[r²SCAN+rVV10] BiGaTe (Cm): 6s orbital population per Bi atom (occupied states) = 1.8, normalized first moment of the occupied Bi 6s projected density of states about the VBM = -10.20 eV, 6p orbital population per Bi atom (occupied states) = 3.1, normalized first moment of the occupied Bi 6p projected density of states about the VBM = -1.83 eV, 4s orbital population per Ga atom (occupied states) = 1.2, normalized first moment of the occupied Ga 4s projected density of states about the VBM = -6.29 eV
[DFT-r2SCAN] Mg4Rh3Cu (I4/mmm): real part of the dielectric constant at a wavelength of 633 nm = -10, imaginary dielectric function ε_2(633 nm) = 17
[DFT-r2SCAN] Sc3Ru3Ge2B (P-62m): Ru quadrupolar coupling constant C_Q (absolute value) = 54.4 MHz, frequency of the uppermost Ru NQR line = 15.0 MHz, Ge-site V_zz = 9.57 ×10²¹ V/m², asymmetry parameter of the electric field gradient at Ge = 0.00, Ge quadrupolar coupling constant C_Q (absolute value) = 45.3 MHz, frequency of the uppermost Ge NQR line = 7.56 MHz
[GW (G0W0@r²SCAN)] BaLaAgSe2S (Cmcm): calculated minimum direct band gap = 2.98 eV, quasi-particle pole strength at the valence band top = 0.77, Z factor at the conduction band edge = 0.80, calculated band gap in the presence of spin-orbit coupling = 2.56 eV, calculated lowest direct bandgap including spin-orbit interaction = 2.95 eV
[r²SCAN+rVV10] PrDyYb2S6 (P21/m): bulk resistivity times mean free path along the axis where the product is largest = 246 ×10⁻¹⁶ Ω m²
[DFT-r2SCAN] ScMgPd (Cmcm): bulk resistivity times mean free path along the axis where the product is largest = 14.5 ×10⁻¹⁶ Ω m²
[DFT-r2SCAN] LaMg3Ag2 (P6/mmm): Ag-site V_zz = 4.84 ×10²¹ V/m², asymmetry parameter of the electric field gradient at Ag = 0.72
[DFT-r2SCAN] Y3Ni4P4 (Immm): density of states at the Fermi energy = 0.39 per eV per atom
[r²SCAN+rVV10] KLiZn2Cl6 (C2/c): mean atomic volume = 26 Å3/atom
[DFT-r2SCAN] Pt3AgB (R-3m): interband contribution to ε_2 at 0.5 eV = 46, interband contribution to ε_2 at 0.75 eV = 44, interband contribution to ε_2 at 1 eV = 44, interband contribution to ε_2 at 1.25 eV = 36, interband contribution to ε_2 at 1.5 eV = 26, interband contribution to ε_2 at 2 eV = 14
[DFT-r2SCAN] Sc11Rh4Ga9 (Cmmm): 4p orbital population per Ga atom (occupied states) = 2.4, band center ε_4p − E_F of occupied Ga states = -2.46 eV
[DFT-r2SCAN] Sc2NiGe2 (C2/m): μ_0M_s = 0.081 T, Fermi-level spin polarization = 43 %
[DFT-r2SCAN] BaCa2Zn3 (P4/mmm): bulk resistivity times mean free path along the axis where the product is largest = 22.7 ×10⁻¹⁶ Ω m²
[DFT-r2SCAN] TlSrAlF6 (Imma): 6s orbital population per Tl atom (occupied states) = 1.9, normalized first moment of the occupied Tl 6s projected density of states about the VBM = -1.41 eV, 6p orbital population per Tl atom (occupied states) = 0.3, normalized first moment of the occupied Tl 6p projected density of states about the VBM = -2.46 eV, 3p orbital population per Al atom (occupied states) = 0.5, normalized first moment of the occupied Al 3p projected density of states about the VBM = -4.21 eV
[r²SCAN+rVV10] Na3Bi2NpSe6 (C2/m): conduction-band effective mass = 0.68 mₑ
[DFT-r2SCAN] AcPdScSe3 (P21/m): ⟨q_Bader⟩(Pd) = -0.26 e, ⟨q_Bader⟩(Sc) = 1.76 e, ⟨q_Bader⟩(Ac) = 1.94 e, ⟨q_Bader⟩(Se) = -1.15 e
[DFT-r2SCAN] Ba5Cu (Cm): 5p orbital population per Ba atom (occupied states) = 6.0, band center ε_5p − E_F of occupied Ba states = -14.64 eV, 3d orbital population per Cu atom (occupied states) = 9.9, band center ε_3d − E_F of occupied Cu states = -2.80 eV
[DFT-r2SCAN] Hf4NiGa (I422): R(450 nm) = 48 %, R(550 nm) = 51 %, R(633 nm) = 59 %, R(650 nm) = 62 %
[DFT-r2SCAN] Rh2NbIn (P4/mmm): interband contribution to ε_2 at 0.5 eV = 27, interband contribution to ε_2 at 0.75 eV = 31, interband contribution to ε_2 at 1 eV = 31, interband contribution to ε_2 at 1.25 eV = 34, interband contribution to ε_2 at 1.5 eV = 30, interband contribution to ε_2 at 2 eV = 25
[r²SCAN+rVV10 shifted to the HSE06 gap] K2TiI2Br4 (C2/m): refractive index at 589 nm at 22° to the c axis = 2.43, refractive index for 589 nm light polarised parallel to the b-axis = 2.48, real part of the refractive index at 589 nm with the electric field 56° off the a axis = 2.75
[DFT-r2SCAN] La2AuN (Cmcm): E_f = -1.1 eV atom⁻¹
[r²SCAN+U] InPuO4 (Cmmm): average volume of indium atoms by Bader partitioning = 11.9 Å³, average volume of plutonium atoms by Bader partitioning = 14.9 Å³, average volume of oxygen atoms by Bader partitioning = 13.8 Å³
[DFT-r2SCAN] chalcopyrite TlCuS2 (I-42d): density of states at the Fermi energy = 0.017 per eV per atom
[DFT-r2SCAN] MnIrPdAl (I-4m2): perceptual lightness L* = 81, colour parameter a* = 0.00, CIE 1976 b* coordinate = 2, chroma C* = 2